crystal & space group & case & theory & remark & result \\
\hline
osmium & P6_3/mmc, No. 194 & unsupported 0.41-nm-thick nanosheet with (11-20) faces, made, conduction along [1-100] at 300 K, 3 atomic planes thick & r2SCAN & not checked against measurements; magnetic here, unlike the bulk, perhaps spuriously; functionals differ widely on its moments; another spin state competes & ballistic Landauer conductance per width 3.33 G₀/nm; ballistic conductance per unit area 0.628 ×10¹⁵ S/m²; ratio of ballistic conductance per cross-sectional area to that of the bulk 0.559; ratio of electrical conductivity to that of the bulk for a common constant relaxation time 0.299; max(Gup, G_down)/G_total in the ballistic limit 50 % \\
IrAl & Pm-3m, No. 221 & unsupported 1.82-nm-thick nanosheet with (111) faces, made, conduction along [1-21] at 300 K, 21 layers of atoms, each face ending in aluminum & r2SCAN & not checked against measurements & ballistic Landauer conductance per width 8.89 G₀/nm; ballistic conductance per unit area 0.380 ×10¹⁵ S/m²; ratio of ballistic conductance per cross-sectional area to that of the bulk 1.23; ratio of electrical conductivity to that of the bulk for a common constant relaxation time 1.01 \\
copper dialuminide & I4/mcm, No. 140 & unsupported 1.7-nm-thick nanosheet with (100) faces, made, atomic layers: 17, termination: Al on both faces, as-cut spacing to next Al layer: 1.09 Å, temperature: 300 K, transport direction: [001] & RPBE on rescaled r²SCAN geometries & not checked against measurements & ballistic Landauer conductance per width 19.9 G₀/nm; ballistic conductance per unit area 0.888 ×10¹⁵ S/m²; ratio of ballistic conductance per cross-sectional area to that of the bulk 0.787; ratio of electrical conductivity to that of the bulk for a common constant relaxation time 0.641 \\
rhodium aluminide & Pm-3m, No. 221 & unsupported 1.05-nm-thick nanosheet with (110) faces, made, conduction along [001] at 300 K, 5 atomic planes thick & PBEsol on rescaled r²SCAN geometries & not checked against measurements & conductance per unit width in the ballistic limit (Fermi energy shifted by -0.2 eV) 9.59 G₀/nm; conductance per unit width in the ballistic limit (Fermi energy shifted by -0.1 eV) 9.25 G₀/nm; conductance per unit width in the ballistic limit (Fermi energy shifted by +0.1 eV) 9.17 G₀/nm; conductance per unit width in the ballistic limit (Fermi energy shifted by +0.2 eV) 9.24 G₀/nm \\
cobalt disilicide & Fm-3m, No. 225 & unsupported 0.75-nm-thick nanosheet with (110) faces, made, 4 atomic planes, ordered array of 5 Cl adatoms per nm² on the upper surface, at 300 K, current flow in the [001] direction & r2SCAN & not checked against measurements & ballistic Landauer conductance per width 3.65 G₀/nm; ballistic conductance per unit area 0.377 ×10¹⁵ S/m²; ratio of ballistic conductance per cross-sectional area to that of the bulk 0.475; ratio of electrical conductivity to that of the bulk for a common constant relaxation time 0.143; ballistic conductance ratio G/G_clean (same crystallographic direction) 0.571 \\
nickel monoaluminide & Pm-3m, No. 221 & unsupported 3.04-nm-thick nanosheet with (110) faces, made, 15 atomic planes, ordered array of 8.6 F adatoms per nm² on the upper surface, at 300 K, current flow in the [1-10] direction & PBEsol on rescaled r²SCAN geometries & not checked against measurements & conductance per unit width in the ballistic limit (Fermi energy shifted by -0.2 eV) 34.1 G₀/nm; conductance per unit width in the ballistic limit (Fermi energy shifted by -0.1 eV) 33.6 G₀/nm; conductance per unit width in the ballistic limit (Fermi energy shifted by +0.1 eV) 32.0 G₀/nm; conductance per unit width in the ballistic limit (Fermi energy shifted by +0.2 eV) 32.5 G₀/nm \\
niobium & Im-3m, No. 229 & unsupported 2.35-nm-thick nanosheet with (110) faces, made, conduction along [001] at 300 K, 10 atomic planes thick & PBEsol on rescaled r²SCAN geometries & not checked against measurements & conductance per unit width in the ballistic limit (Fermi energy shifted by -0.2 eV) 57.1 G₀/nm; conductance per unit width in the ballistic limit (Fermi energy shifted by -0.1 eV) 54.8 G₀/nm; conductance per unit width in the ballistic limit (Fermi energy shifted by +0.1 eV) 49.0 G₀/nm; conductance per unit width in the ballistic limit (Fermi energy shifted by +0.2 eV) 45.3 G₀/nm \\
molybdenum disilicide & I4/mmm, No. 139 & unsupported 1.13-nm-thick nanosheet with (110) faces, made, 5 atomic planes, ordered array of 5.6 O adatoms per nm² on the upper surface, at 300 K, current flow in the [1-10] direction & r2SCAN & not checked against measurements & ballistic Landauer conductance per width 3.84 G₀/nm; ballistic conductance per unit area 0.263 ×10¹⁵ S/m²; ratio of ballistic conductance per cross-sectional area to that of the bulk 2.33; ratio of electrical conductivity to that of the bulk for a common constant relaxation time 1.38; ballistic conductance ratio G/G_clean (same crystallographic direction) 0.687 \\
scandium trialuminide & Pm-3m, No. 221 & unsupported 0.71-nm-thick nanosheet with (111) faces, made, 3 atomic planes, ordered array of 3.5 O adatoms per nm² on the upper surface, at 300 K, current flow in the [10-1] direction & PBEsol on rescaled r²SCAN geometries & not checked against measurements & ballistic Landauer conductance per width 3.14 G₀/nm; ballistic conductance per unit area 0.345 ×10¹⁵ S/m²; ratio of ballistic conductance per cross-sectional area to that of the bulk 0.599; ratio of electrical conductivity to that of the bulk for a common constant relaxation time 0.256; ballistic conductance ratio G/G_clean (same crystallographic direction) 1.04 \\
palladium silicide & P-62m, No. 189 & unsupported 0.19-nm-thick nanosheet with (0001) faces, made, 1 atomic layer, both faces Pd/Si-terminated and cut 1.75 Å above the next Pd/Si layer, 300 K, current along [1-100] & PBEsol + non-self-consistent spin-orbit coupling on rescaled r²SCAN geometries & not checked against measurements & conductance per unit width in the ballistic limit (Fermi energy shifted by -0.2 eV) 2.69 G₀/nm; conductance per unit width in the ballistic limit (Fermi energy shifted by -0.1 eV) 2.70 G₀/nm; conductance per unit width in the ballistic limit (Fermi energy shifted by +0.1 eV) 3.16 G₀/nm; conductance per unit width in the ballistic limit (Fermi energy shifted by +0.2 eV) 3.71 G₀/nm \\
niobium arsenide & I4_1md, No. 109 & unsupported 1.18-nm-thick nanosheet with (001) faces, made, non-symmetric slab, 8 layers of atoms, niobium-terminated upper face decorated with ordered hydrogen adatoms (8.3 nm⁻²), at 300 K, current parallel to the less resistive <100> axis in the film plane & RPBE on rescaled r²SCAN geometries & not checked against measurements; functionals differ widely on its moments & conductance per unit width in the ballistic limit (Fermi energy shifted by -0.2 eV) 7.27 G₀/nm; conductance per unit width in the ballistic limit (Fermi energy shifted by -0.1 eV) 8.55 G₀/nm; conductance per unit width in the ballistic limit (Fermi energy shifted by +0.1 eV) 5.22 G₀/nm; conductance per unit width in the ballistic limit (Fermi energy shifted by +0.2 eV) 2.86 G₀/nm \\
Rh & Fm-3m & free-standing 1.1 nm thick (111) film, 5 atomic layers, 300 K, current along [1-21] & RPBE on rescaled r²SCAN geometries & not checked against measurements; functionals differ widely on its moments & conductance per unit width in the ballistic limit (Fermi energy shifted by -0.2 eV) 26.5 G₀/nm; conductance per unit width in the ballistic limit (Fermi energy shifted by -0.1 eV) 25.3 G₀/nm; conductance per unit width in the ballistic limit (Fermi energy shifted by +0.1 eV) 25.0 G₀/nm; conductance per unit width in the ballistic limit (Fermi energy shifted by +0.2 eV) 24.8 G₀/nm \\
iridium & Fm-3m, No. 225 & unsupported 1.78-nm-thick nanosheet with (111) faces, made, conduction along [1-21] at 300 K, 8 atomic planes thick & PBEsol + non-self-consistent spin-orbit coupling on rescaled r²SCAN geometries & not checked against measurements & conductance per unit width in the ballistic limit (Fermi energy shifted by -0.2 eV) 38.2 G₀/nm; conductance per unit width in the ballistic limit (Fermi energy shifted by -0.1 eV) 38.0 G₀/nm; conductance per unit width in the ballistic limit (Fermi energy shifted by +0.1 eV) 34.6 G₀/nm; conductance per unit width in the ballistic limit (Fermi energy shifted by +0.2 eV) 34.6 G₀/nm \\
tantalum & Im-3m, No. 229 & unsupported 0.67-nm-thick nanosheet with (111) faces, made, conduction along [10-1] at 300 K, 7 atomic planes thick & RPBE on rescaled r²SCAN geometries & not checked against measurements; functionals differ widely on its moments & ballistic Landauer conductance per width 5.89 G₀/nm; ballistic conductance per unit area 0.676 ×10¹⁵ S/m²; ratio of ballistic conductance per cross-sectional area to that of the bulk 0.401; ratio of electrical conductivity to that of the bulk for a common constant relaxation time 0.178 \\
Mo & Im-3m & free-standing 1.34 nm thick (110) film, 6 atomic layers, 300 K, current along [1-1-1] & r2SCAN & not checked against measurements & ballistic Landauer conductance per width 22.8 G₀/nm; ballistic conductance per unit area 1.32 ×10¹⁵ S/m²; ratio of ballistic conductance per cross-sectional area to that of the bulk 1.10; ratio of electrical conductivity to that of the bulk for a common constant relaxation time 0.929 \\
ruthenium aluminide & Pm-3m, No. 221 & unsupported 1.9-nm-thick nanosheet with (110) faces, made, 9 atomic planes, ordered array of 7.9 N adatoms per nm² on the upper surface, at 300 K, current flow in the [001] direction & RPBE on rescaled r²SCAN geometries & not checked against measurements & conductance per unit width in the ballistic limit (Fermi energy shifted by -0.2 eV) 26.0 G₀/nm; conductance per unit width in the ballistic limit (Fermi energy shifted by -0.1 eV) 26.9 G₀/nm; conductance per unit width in the ballistic limit (Fermi energy shifted by +0.1 eV) 21.9 G₀/nm; conductance per unit width in the ballistic limit (Fermi energy shifted by +0.2 eV) 19.0 G₀/nm \\
aluminum & Fm-3m, No. 225 & unsupported 2.96-nm-thick nanosheet with (110) faces, made, conduction along [001] at 300 K, 21 atomic planes thick & RPBE on rescaled r²SCAN geometries & not checked against measurements & conductance per unit width in the ballistic limit (Fermi energy shifted by -0.2 eV) 46.6 G₀/nm; conductance per unit width in the ballistic limit (Fermi energy shifted by -0.1 eV) 48.4 G₀/nm; conductance per unit width in the ballistic limit (Fermi energy shifted by +0.1 eV) 46.6 G₀/nm; conductance per unit width in the ballistic limit (Fermi energy shifted by +0.2 eV) 46.6 G₀/nm \\
W & Im-3m & free-standing 1.83 nm thick (111) film, 20 atomic layers, 300 K, current along [10-1] & PBEsol + non-self-consistent spin-orbit coupling on rescaled r²SCAN geometries & not checked against measurements & ballistic Landauer conductance per width 8.96 G₀/nm; ballistic conductance per unit area 0.381 ×10¹⁵ S/m²; ratio of ballistic conductance per cross-sectional area to that of the bulk 0.462; ratio of electrical conductivity to that of the bulk for a common constant relaxation time 0.199 \\
niobium phosphide & I4_1md, No. 109 & unsupported 1.09-nm-thick nanosheet with (112) faces, made, asymmetric slab of 10 atomic layers, Nb-terminated top surface, T = 300 K, transport along [1-10] & r2SCAN & not checked against measurements; magnetic here, unlike the bulk, perhaps spuriously; functionals differ widely on its moments & ballistic Landauer conductance per width 2.44 G₀/nm; ballistic conductance per unit area 0.173 ×10¹⁵ S/m²; ratio of ballistic conductance per cross-sectional area to that of the bulk 2.61; ratio of electrical conductivity to that of the bulk for a common constant relaxation time 0.746; ratio of majority-spin to total ballistic conductance 61 % \\
MoP & P-6m2 & free-standing 1.11 nm thick (0001) film, 7 atomic layers, both faces Mo-terminated, with 5.5 H atoms/nm² adsorbed in an ordered layer on the top face, 300 K, current along [1-100] & PBEsol on rescaled r²SCAN geometries & not checked against measurements & ballistic Landauer conductance per width 9.15 G₀/nm; ballistic conductance per unit area 0.641 ×10¹⁵ S/m²; ratio of ballistic conductance per cross-sectional area to that of the bulk 1.03; ratio of electrical conductivity to that of the bulk for a common constant relaxation time 0.478; ballistic conductance ratio G/G_clean (same crystallographic direction) 0.921 \\
ruthenium & P6_3/mmc, No. 194 & unsupported 1.07-nm-thick nanosheet with (0001) faces, made, 5 atomic planes, ordered array of 7.9 N adatoms per nm² on the upper surface, at 300 K, current flow in the [1-100] direction & r2SCAN & not checked against measurements & conductance per unit width in the ballistic limit (Fermi energy shifted by -0.2 eV) 17.4 G₀/nm; conductance per unit width in the ballistic limit (Fermi energy shifted by -0.1 eV) 17.9 G₀/nm; conductance per unit width in the ballistic limit (Fermi energy shifted by +0.1 eV) 18.4 G₀/nm; conductance per unit width in the ballistic limit (Fermi energy shifted by +0.2 eV) 18.9 G₀/nm \\
PtSi & Pnma & free-standing 0.18 nm thick (010) film, 1 atomic layer, 300 K, current along [001] & r2SCAN & not checked against measurements; as cut, the layer is separate chains rather than a bonded sheet; partly reconstructed from the ideal cut; very sensitive to the Fermi level & conductance per unit width in the ballistic limit (Fermi energy shifted by -0.2 eV) 1.52 G₀/nm; conductance per unit width in the ballistic limit (Fermi energy shifted by -0.1 eV) 0.989 G₀/nm; conductance per unit width in the ballistic limit (Fermi energy shifted by +0.1 eV) 0.402 G₀/nm; conductance per unit width in the ballistic limit (Fermi energy shifted by +0.2 eV) 0.590 G₀/nm \\
Cu & Fm-3m & free-standing 0.62 nm thick (111) film, 3 atomic layers, with 9 O atoms/nm² adsorbed in an ordered layer on the top face, 300 K, current along [10-1] & RPBE on rescaled r²SCAN geometries & not checked against measurements; functionals differ widely on its moments & ballistic Landauer conductance per width 5.58 G₀/nm; ballistic conductance per unit area 0.680 ×10¹⁵ S/m²; ratio of ballistic conductance per cross-sectional area to that of the bulk 0.608; ratio of electrical conductivity to that of the bulk for a common constant relaxation time 0.305; ratio of majority-spin to total ballistic conductance 50 %; ballistic conductance ratio G/G_clean (same crystallographic direction) 0.561 \\
WSi2 & I4/mmm & free-standing 0.68 nm thick (110) film, 3 atomic layers, with 5.6 H atoms/nm² adsorbed in an ordered layer on the top face, 300 K, current along [1-10] & r2SCAN & not checked against measurements & ballistic Landauer conductance per width 3.65 G₀/nm; ballistic conductance per unit area 0.415 ×10¹⁵ S/m²; ratio of ballistic conductance per cross-sectional area to that of the bulk 3.16; ratio of electrical conductivity to that of the bulk for a common constant relaxation time 1.10; ballistic conductance ratio G/G_clean (same crystallographic direction) 0.521 \\